{"formula": "Co4Ni3Ir", "sg": "P2/m", "xc": "PBEsol", "⟨d⟩ from the Ir site to its 12 NNs [angstrom]": 2.521}
{"formula": "Ag4IrCu3", "sg": "C2/m", "xc": "r²SCAN", "⟨d⟩ from the Ir site to its 12 NNs [angstrom]": 2.760}